Sn2V2S7Se [P3m1, no. 156], uniaxial strain ε = -1% along [11-20] | PBE+D3(BJ) | mean transverse strain ε_trans: 0.273 %
HgPb2Se3 [Immm, no. 71] | SCAN | theoretical bandgap: 0.00 eV
NbMo [Pm-3m] | PET-MAD-S 1.6 (machine-learned potential) | ΔE_f: -0.10 eV per atom
SnGe [I-4m2, no. 119], external pressure of 4 GPa | DFT (PBEsol) | volumetric change: -5.109 %
Ga4Se3S [P3m1, no. 156] | HSE06@PBE | theoretical minimum direct band gap: 1.629 eV
ScLuSi2O7 [C2, no. 5] | DFT (PBE) | theoretical minimum direct band gap: 4.983 eV
InF3 [Pm-3m, no. 221] | vdW-DF-C09 | ΔE relative to R-3c: 83.18 meV per atom
Zr2ScKO6 [Pmm2, no. 25] | DFT (PBE) | electron effective mass m*: 0.83 m_0